Computed values

Within r2SCAN + Boltzmann transport, hcp Ru(0001) roughened by 0.5 monolayer of its own atoms on random lattice sites and then with 7.9 O atoms per nm², deposited at random and annealed (2-sample average, 101 Å² lateral cell) (remark: this method missed its lab check) is found to have a diffuse scattering fraction 1 - p (0 for specular scattering) of 0.842 and a (ρ_film − ρ0)·t/2 for a thick film with two identical surfaces of 6.02 μΩ cm nm.
Within PBEsol + SOC + Boltzmann transport, the fcc Ir(111)-(1×1)-O surface (one adatom per cell) ((1×1) surface cell) (remark: the same calculation in r2SCAN missed its lab check; the layer's order was imposed; the layer has no moiré or disorder to scatter from) is found to have a diffuse scattering fraction 1 - p (0 for specular scattering) of 0.494 and a (ρ_film − ρ0)·t/2 for a thick film with two identical surfaces of 3.08 μΩ cm nm.
Within PBEsol + Boltzmann transport, fcc Cu(110) with a Cl coverage of 3.7 atoms/nm², randomly deposited and annealed (2-sample average, 108 Å² lateral cell) (remark: the same calculation in r2SCAN missed its lab check) is found to have a diffuse scattering fraction 1 - p (0 for specular scattering) of 0.349, a current-direction-averaged slope of film resistivity versus inverse thickness per surface, thick-film limit of 4.57 μΩ cm nm, a Δρ·d per surface, thick-film limit, I ∥ [1-10] of 4.55 μΩ cm nm and a Δρ·d per surface, thick-film limit, I ∥ [001] of 4.59 μΩ cm nm.
a fluorite CoSi₂(110) slab carrying one N adatom per surface supercell (periodic surface cell of 120 Å²) was studied in r2SCAN + Boltzmann transport (remark: this method missed its lab check on pure metals; the bare face reconstructs in this cell), where its diffuse scattering fraction 1 - p (0 for specular scattering) equals 0.700, its current-direction-averaged slope of film resistivity versus inverse thickness per surface, thick-film limit equals 12.14 μΩ cm nm, its Δρ·d per surface, thick-film limit, I ∥ [1-10] equals 12.97 μΩ cm nm, its Δρ·d per surface, thick-film limit, I ∥ [001] equals 11.31 μΩ cm nm, its diffuse scattering cross section per defect equals 48.0 Å² and its defect contribution to resistivity times film thickness, relative to the clean surface and normalized to 1 defect/nm² equals 8.32 μΩ cm nm.
Si-terminated fluorite CoSi2(111) under a thin melt-quenched SiC layer (overlayer of 44 atoms/nm², averaged over 2 samples, substrate cut with its top layer 0.77 Å above the next (Co) layer, surface cell area 147 Å²) was studied in LAK + Boltzmann transport (remark: the same calculation in r2SCAN missed its lab check on pure metals; a learned potential made the layer), where its diffuse scattering fraction 1 - p (0 for specular scattering) equals 0.822 and its (ρ_film − ρ0)·t/2 for a thick film with two identical surfaces equals 15.66 μΩ cm nm.
fcc Rh(100) surface covered by a thin Ru layer quenched from the melt (layer loading 28 atoms per square nanometre, mean of 2 model structures, 116 Å² cell in plane) was studied in LAK + Boltzmann transport (remark: the same calculation in r2SCAN missed its lab check; a learned potential made the layer; so thin a layer can crystallize, which makes the result depend on the cell), where its diffuse scattering fraction 1 - p (0 for specular scattering) equals 0.486 and its (ρ_film − ρ0)·t/2 for a thick film with two identical surfaces equals 3.20 μΩ cm nm.
O adsorbed on Al-terminated RuAl(100) (CsCl structure, one adatom per cell) (periodic surface cell of 142 Å²) was studied in r2SCAN + Boltzmann transport (remark: this method missed its lab check on pure metals; a wider cell would probably scatter more), where its diffuse scattering fraction 1 - p (0 for specular scattering) equals 0.171, its (ρ_film − ρ0)·t/2 for a thick film with two identical surfaces equals 1.43 μΩ cm nm, its diffuse scattering cross section per defect equals 22.4 Å² and its defect contribution to resistivity times film thickness, relative to the clean surface and normalized to 1 defect/nm² equals 1.87 μΩ cm nm.
Within PBEsol + Boltzmann transport, the rough fcc Al(111) surface with 0.25 monolayer of self-adatoms randomly distributed over lattice sites (2-sample average, 111 Å² lateral cell) (remark: the same calculation in r2SCAN missed its lab check) is found to have a diffuse scattering fraction 1 - p (0 for specular scattering) of 0.764 and a (ρ_film − ρ0)·t/2 for a thick film with two identical surfaces of 6.82 μΩ cm nm.
Within PBEsol + SOC + Boltzmann transport, fcc Ir(111) surface covered by a thin SiC layer quenched from the melt (layer loading 45 atoms per square nanometre, mean of 2 model structures, 102 Å² cell in plane) (remark: the same calculation in r2SCAN missed its lab check; a learned potential made the layer) is found to have a diffuse scattering fraction 1 - p (0 for specular scattering) of 0.754 and a (ρ_film − ρ0)·t/2 for a thick film with two identical surfaces of 4.70 μΩ cm nm.
Al-terminated CsCl-type NiAl(100) with an ordered adlayer of one O atom per primitive surface cell (primitive surface cell) was studied in PBEsol + Boltzmann transport (remark: the same calculation in r2SCAN missed its lab check on pure metals; the layer's order was imposed; the layer has no moiré or disorder to scatter from), where its diffuse scattering fraction 1 - p (0 for specular scattering) equals 0.349 and its (ρ_film − ρ0)·t/2 for a thick film with two identical surfaces equals 4.00 μΩ cm nm.
Within PBEsol + Boltzmann transport, the bcc Mo(211) surface with randomly deposited N at a coverage of 8.2 atoms/nm² after annealing (2-sample average, 146 Å² lateral cell) (remark: the same calculation in r2SCAN missed its lab check) is found to have a diffuse scattering fraction 1 - p (0 for specular scattering) of 0.778, a current-direction-averaged slope of film resistivity versus inverse thickness per surface, thick-film limit of 8.67 μΩ cm nm, a Δρ·d per surface, thick-film limit, I ∥ [1-1-1] of 7.75 μΩ cm nm and a Δρ·d per surface, thick-film limit, I ∥ [01-1] of 9.58 μΩ cm nm.
Within LAK + Boltzmann transport, bcc molybdenum (110) surface beneath a thin SiO₂ film quenched from the melt (layer loading 40 atoms per square nanometre, mean of 2 model structures, 112 Å² cell in plane) (remark: the same calculation in r2SCAN missed its lab check; a learned potential made the layer) is found to have a diffuse scattering fraction 1 - p (0 for specular scattering) of 0.716, a current-direction-averaged slope of film resistivity versus inverse thickness per surface, thick-film limit of 7.80 μΩ cm nm, a Δρ·d per surface, thick-film limit, I ∥ [001] of 9.36 μΩ cm nm and a Δρ·d per surface, thick-film limit, I ∥ [1-10] of 6.24 μΩ cm nm.
Within r2SCAN + Boltzmann transport, bcc molybdenum (100) surface beneath a thin SiC film quenched from the melt (layer loading 44 atoms per square nanometre, mean of 2 model structures, 159 Å² cell in plane) (remark: this method missed its lab check; a learned potential made the layer; the bare face reconstructs in this cell) is found to have a diffuse scattering fraction 1 - p (0 for specular scattering) of 0.592 and a (ρ_film − ρ0)·t/2 for a thick film with two identical surfaces of 7.57 μΩ cm nm.
bcc W(110) under a monolayer of hexagonal BN (periodic surface cell of 114 Å²) was studied in r2SCAN + Boltzmann transport (remark: this method missed its lab check), where its diffuse scattering fraction 1 - p (0 for specular scattering) equals 0.042, its current-direction-averaged slope of film resistivity versus inverse thickness per surface, thick-film limit equals 0.61 μΩ cm nm, its Δρ·d per surface, thick-film limit, I ∥ [001] equals 0.49 μΩ cm nm and its Δρ·d per surface, thick-film limit, I ∥ [1-10] equals 0.73 μΩ cm nm.
Within r2SCAN + Boltzmann transport, fluorite PtAl2(110) with one adsorbed N atom per cell (148 Å² surface cell) (remark: this method missed its lab check on pure metals) is found to have a diffuse scattering fraction 1 - p (0 for specular scattering) of 0.668, a current-direction-averaged slope of film resistivity versus inverse thickness per surface, thick-film limit of 9.71 μΩ cm nm, a Δρ·d per surface, thick-film limit, I ∥ [1-10] of 9.28 μΩ cm nm, a Δρ·d per surface, thick-film limit, I ∥ [001] of 10.15 μΩ cm nm, a diffuse scattering cross section per defect of 45.0 Å² and a defect contribution to resistivity times film thickness, relative to the clean surface and normalized to 1 defect/nm² of 6.54 μΩ cm nm.
Within r2SCAN + Boltzmann transport, Al-terminated θ-CuAl2(001) with 8.3 O atoms per nm², deposited at random and annealed (2-sample average, 144 Å² lateral cell) (remark: this method missed its lab check on pure metals) is found to have a diffuse scattering fraction 1 - p (0 for specular scattering) of 0.711 and a (ρ_film − ρ0)·t/2 for a thick film with two identical surfaces of 14.15 μΩ cm nm.
Within r2SCAN + Boltzmann transport, C adatom on CsCl-type RuSi(110), one per surface cell (periodic surface cell of 96 Å²) (remark: this method missed its lab check on pure metals; a wider cell would probably scatter more) is found to have a diffuse scattering fraction 1 - p (0 for specular scattering) of 0.314, a current-direction-averaged slope of film resistivity versus inverse thickness per surface, thick-film limit of 10.29 μΩ cm nm, a Δρ·d per surface, thick-film limit, I ∥ [001] of 8.39 μΩ cm nm, a Δρ·d per surface, thick-film limit, I ∥ [1-10] of 12.27 μΩ cm nm, a diffuse scattering cross section per defect of 3.8 Å² and a defect contribution to resistivity times film thickness, relative to the clean surface and normalized to 1 defect/nm² of 1.25 μΩ cm nm.
Within PBEsol + Boltzmann transport, C adatom on Si-terminated NiSi₂(111) (fluorite structure), one per surface cell (surface termination: first layer 0.78 Å above second layer ((Ni)), surface unit cell area 151 Å²) (remark: the same calculation in r2SCAN missed its lab check on pure metals) is found to have a diffuse scattering fraction 1 - p (0 for specular scattering) of 0.590, a (ρ_film − ρ0)·t/2 for a thick film with two identical surfaces of 16.71 μΩ cm nm, a diffuse scattering cross section per defect of 13.9 Å² and a defect contribution to resistivity times film thickness, relative to the clean surface and normalized to 1 defect/nm² of 3.93 μΩ cm nm.
Within PBEsol + Boltzmann transport, pristine Si-terminated (011) surface of MnP-type NiSi ((Ni) subsurface layer 0.78 Å below the top layer as cut, p(1×1) cell) (remark: the same calculation in r2SCAN missed its lab check on pure metals) is found to have a diffuse scattering fraction 1 - p (0 for specular scattering) of 0.926, a current-direction-averaged slope of film resistivity versus inverse thickness per surface, thick-film limit of 20.57 μΩ cm nm, a Δρ·d per surface, thick-film limit, I ∥ [100] of 11.49 μΩ cm nm, a Δρ·d per surface, thick-film limit, I ∥ [01-1] of 29.63 μΩ cm nm, an unrelaxed 1 − p, with p the Fuchs specularity parameter (0 for specular reflection) of 0.925 and a Δρ·d per surface, thick-film limit, p = 0 of 22.20 μΩ cm nm.
thin Al₂O₃ layer, melted and quenched, on top of an hcp-Ru(10-10) surface (layer areal density 49 atoms nm⁻², mean over 2 realizations, cleaved with the outermost plane 0.78 Å above the second, in-plane cell area 92 Å²) was studied in PBEsol + Boltzmann transport (remark: the same calculation in r2SCAN missed its lab check; a learned potential made the layer), where its diffuse scattering fraction 1 - p (0 for specular scattering) equals 0.802, its current-direction-averaged slope of film resistivity versus inverse thickness per surface, thick-film limit equals 5.44 μΩ cm nm, its Δρ·d per surface, thick-film limit, I ∥ [1-210] equals 7.10 μΩ cm nm and its Δρ·d per surface, thick-film limit, I ∥ [0001] equals 3.79 μΩ cm nm.
Within PBEsol + Boltzmann transport, fcc Cu(110) surface covered by a thin TaN layer quenched from the melt (layer loading 44 atoms per square nanometre, mean of 2 model structures, 108 Å² cell in plane) (remark: the same calculation in r2SCAN missed its lab check; a learned potential made the layer) is found to have a diffuse scattering fraction 1 - p (0 for specular scattering) of 0.982, a current-direction-averaged slope of film resistivity versus inverse thickness per surface, thick-film limit of 12.87 μΩ cm nm, a Δρ·d per surface, thick-film limit, I ∥ [1-10] of 12.46 μΩ cm nm and a Δρ·d per surface, thick-film limit, I ∥ [001] of 13.28 μΩ cm nm.
Pmmn Cu3Al(100) roughened by 0.5 monolayer of its own atoms on random lattice sites (mean of 2 samples, 92 Å² surface cell, with the a axis shorter than b) was studied in PBEsol + Boltzmann transport (remark: the same calculation in r2SCAN missed its lab check on pure metals), where its diffuse scattering fraction 1 - p (0 for specular scattering) equals 0.687, its current-direction-averaged slope of film resistivity versus inverse thickness per surface, thick-film limit equals 11.09 μΩ cm nm, its Δρ·d per surface, thick-film limit, I ∥ [001] equals 10.39 μΩ cm nm and its Δρ·d per surface, thick-film limit, I ∥ [010] equals 11.79 μΩ cm nm.
bcc W(110) roughened by 0.5 monolayer of its own atoms on random lattice sites (2-sample average, 114 Å² lateral cell) was studied in r2SCAN + Boltzmann transport (remark: this method missed its lab check), where its diffuse scattering fraction 1 - p (0 for specular scattering) equals 0.686, its current-direction-averaged slope of film resistivity versus inverse thickness per surface, thick-film limit equals 9.98 μΩ cm nm, its Δρ·d per surface, thick-film limit, I ∥ [001] equals 12.88 μΩ cm nm and its Δρ·d per surface, thick-film limit, I ∥ [1-10] equals 7.09 μΩ cm nm.
Within LAK + Boltzmann transport, P21/m AuAl(001), Al termination, smooth bare surface (cut with its top layer 1.02 Å above the next (Au) layer, primitive surface cell, cell with β = 92°) (remark: the same calculation in r2SCAN missed its lab check on pure metals) is found to have a diffuse scattering fraction 1 - p (0 for specular scattering) of 0.764, a current-direction-averaged slope of film resistivity versus inverse thickness per surface, thick-film limit of 21.58 μΩ cm nm, a Δρ·d per surface, thick-film limit, I ∥ [010] of 15.16 μΩ cm nm, a Δρ·d per surface, thick-film limit, I ∥ [100] of 28.05 μΩ cm nm, an unrelaxed 1 − p, with p the Fuchs specularity parameter (0 for specular reflection) of 0.757 and a Δρ·d per surface, thick-film limit, p = 0 of 28.25 μΩ cm nm.